tetragonal CuLaOSe (P4/nmm), lattice fixed to that of LaCuOTe; DFT (PBE) (remark: without LO-TO splitting); ω_max(Γ): 392 1/cm
BaSrTi2O6 (P4mm), -1.5% biaxial strain in the (001) plane; AM05; average electron effective mass: 0.56 m₀
WMoSe4 (P-6m2), +1% biaxial strain in the (0001) plane; GLLB-SC; m_h* (harmonic average over directions): 0.887 m₀
hexagonal lithium iodide LiI (P6_3/mmc); WC (remark: doubtful); m_h* (harmonic average over directions): 0.839 m₀